At the r2SCAN level, oxygen vacancy containing a single hydrogen atom, low-density amorphous InGaZnO<sub>4</sub>, 4.75 g/cc (q = +1, d(H–In) = 1.75 Å, d<sub>min</sub>(H···O) = 2.96 Å) (remark: a learned potential made the glass; this method's wavenumbers just missed their lab check) shows a highest H vibrational frequency in the harmonic approximation of 1599 cm-1 and a Bader atomic charge of H of -0.36 e.